Simulation summary

Formula & Symmetry & Case & Functional & Surface energy γ [J/m^2] \\
\hline
Mg$_{10}$N (magnesium nitride) & C2/m & (201) surface & DFT-r2SCAN & 0.70 \\
monoclinic FeNbO$_4$ & P2/c & (010) surface & r²SCAN+U & 0.86 \\